Simulation summary

Task: estimate the GGA-PBEsol result for Cu2SiSe3 (P21/c) (-1.5% biaxial strain in the (001) plane).
Answer: longest Si–X distance (X = first-shell neighbor) 2.337 Å and relative change in the (001) interplanar spacing 1.607 %